DFT results

| Formula | Symmetry | Functional | Adsorption energy of H2O by HSE06+D4 [eV] |
|---|---|---|---|
| Pt3NiO6(021) surface | No. 65 | the study of adsorption in HSE06+D4 (starting from r2SCAN's structures) | -1.31 |